- reaction AlCl3* → AlCl2* + Cl* on Al/Ni-terminated NiAl(110) precovered with 7.5 Cl per nm², 0.94 nm² cell: harmonic transition-state theory on RPBE//rev-vdW-DF2 (remark: the layer rearranges into a higher form than its reference, and a lower one may exist; an adsorbed state may be short-lived; the barrier may be too high, as the path starts above the reactants' lowest state; the saddle has no imaginary mode on a rigid slab; may be too fast, as any rise to the separated fragments isn't counted; the reactant is unbound in this method, so this means little) log10 of the forward rate constant in s⁻¹ at 200 °C 0.9, log10 of the forward rate constant in s⁻¹ at 300 °C 2.9, log10 of the forward rate constant in s⁻¹ at 400 °C 4.3
- breakdown of CHOH already adsorbed on molybdenum (111) into CH* and OH*: rev-vdW-DF2 (remark: this method missed its lab check) transition-state energy relative to the adsorbed reactant 0.25 eV